Calculated properties

compound	system	method	remark	result
fcc Ir(111) / 1 atomic plane of hcp Ru(0001) / fcc Ir(111) junction	listed from the bottom up, strained by up to 0.4%, close-packed rows parallel, the two leads twinned	LAK + Landauer transport	the same calculation in r2SCAN missed its lab check on sharp joins of pure metals; an idealized interface	specific resistance 0.211 fΩ m²; mean electron reflection probability 28.3 %; Landauer conductance per area 1.341 ×10¹⁵ S/m²
bcc Mo(110) / 4 atomic planes of fcc Ir(111) / bcc Mo(110) junction	bottom-to-top order, 14:15:14 commensurate interface supercell (surface cells per layer), max. strain 1.5%, layer-to-layer twist of close-packed rows 11°, then 11°	LAK + Landauer transport	the same calculation in r2SCAN missed its lab check on sharp joins of pure metals; an idealized interface	specific resistance 1.84 fΩ m²; mean electron reflection probability 67.4 %; Landauer conductance per area 0.3659 ×10¹⁵ S/m²
7 H atoms per nm² between two hcp Ru(0001) crystals	stack order bottom → top, close-packed rows ∥	LAK + Landauer transport	the same calculation in r2SCAN missed its lab check on sharp joins of pure metals; an idealized interface	specific resistance 0.0755 fΩ m²; mean electron reflection probability 11.3 %; Landauer conductance per area 1.500 ×10¹⁵ S/m²
Σ29 (423)[11-2] symmetric tilt grain boundary in fcc Au	-	PBEsol + spin-orbit coupling + Landauer transport	the same calculation in r2SCAN missed its lab check	specific resistance 0.363 fΩ m²; mean electron reflection probability 23.8 %; Landauer conductance per area 0.6558 ×10¹⁵ S/m²
the Σ73 (830)[001] symmetric tilt grain boundary in fcc Rh	-	r²SCAN + Landauer transport	this method missed its lab check; may not be converged	specific resistance 0.496 fΩ m²; mean electron reflection probability 53.9 %; Landauer conductance per area 1.086 ×10¹⁵ S/m²
Rh-on-Al point defect in the 52.2° asymmetric (3 $\bar{4}$ 0)//(2 $\bar{1}$1 10) Σ75 grain boundary of RhAl (CsCl structure)	antisites at 6.01 at./nm² in the lowest-energy distribution found	PBEsol + Landauer transport	the same calculation in r2SCAN missed its lab check on pure metals' clean boundaries; a lower structure may exist	specific resistance 4.39 fΩ m²; mean electron reflection probability (incident from the (3 -4 0) grain) 65.3 %; mean electron reflection probability (incident from the (2 -11 10) grain) 65.1 %; Landauer conductance per area 0.1487 ×10¹⁵ S/m²
Σ31 (7-32)[11-2] symmetric tilt grain boundary in fcc Al	-	r²SCAN + Landauer transport	this method missed its lab check	specific resistance 0.302 fΩ m²; mean electron reflection probability 30.2 %; Landauer conductance per area 0.9985 ×10¹⁵ S/m²
D023 Al3Zr(114) / 7 atomic planes of Ta-terminated rock-salt TaN(111) / D023 Al3Zr(114) junction	bottom-up layer order, 1:7:1 surface meshes in the common cell, largest strain 3.5%, in-plane misorientation of close-packed rows 26° between layers 1 and 2 and 26° between layers 2 and 3, crystal axes of the two leads aligned	PBEsol + Landauer transport	the same calculation in r2SCAN missed its lab check on sharp joins of pure metals; an idealized interface	specific resistance 3.49 fΩ m²; mean electron reflection probability 58.0 %; Landauer conductance per area 0.1659 ×10¹⁵ S/m²
the Al-terminated θ-CuAl2(110) / CsCl-type RhAl(110) junction	listed from the bottom up, matched at 5:8 surface cells, strained by up to 0.4%, each crystal's close-packed rows turned from the last one's by 22°	LAK + Landauer transport	the same calculation in r2SCAN missed its lab check on sharp joins of pure metals; an idealized interface	specific resistance 2.95 fΩ m²; mean electron reflection probability (incident from the lower CuAl2) 76.3 %; mean electron reflection probability (incident from the upper RhAl) 46.7 %; Landauer conductance per area 0.2084 ×10¹⁵ S/m²
Al-terminated θ-CuAl2(110) / 6 atomic planes of rock-salt TiN(001) / Al-terminated θ-CuAl2(110) junction	bottom-to-top order, 5:12:5 commensurate interface supercell (surface cells per layer), max. strain 2.8%, layer-to-layer twist of close-packed rows 16°, then 16°	r²SCAN + Landauer transport	this method missed its lab check on sharp joins of pure metals; an idealized interface; may not be converged; a lower structure may exist	specific resistance 3.40 fΩ m²; mean electron reflection probability 75.2 %; Landauer conductance per area 0.2212 ×10¹⁵ S/m²
(21$\bar{3}$4) twin boundary in hexagonal close-packed zirconium	-	r²SCAN + Landauer transport	this method missed its lab check; may depend on the cell's size	specific resistance 2.56 fΩ m²; mean electron reflection probability 57.5 %; Landauer conductance per area 0.2252 ×10¹⁵ S/m²
N-terminated rock-salt TiN(111) / C11b MoSi2(110) junction	written bottom/top, 7:3 surface unit cells matched, mismatch strain up to 0.6%, each crystal twisted by 19° from the previous one (close-packed rows)	PBEsol + Landauer transport	the same calculation in r2SCAN missed its lab check on sharp joins of pure metals; an idealized interface; sensitive to the cell, as the crystal has few channels	specific resistance 10.1 fΩ m²; mean electron reflection probability (incident from the lower TiN) 94.8 %; mean electron reflection probability (incident from the upper MoSi2) 43.1 %; Landauer conductance per area 0.06799 ×10¹⁵ S/m²